DFT results

## dication [Ti(C₆H₅O)(OH)(H₂O)₄]²⁺ in water, octahedral, singlet, ligand bound by 1 phenolic O; ligand, in any protonation state: phenolate
ωB97M-V/SMD//B3LYP-D4 with no outer waters results
WBO for the Ti–phenolic O bond of the ligand: 1.17
Ti–hydroxido Wiberg BO: 1.18
minimum titanium–water Wiberg bond index: 0.31
largest Wiberg index between titanium and any aqua ligand: 0.41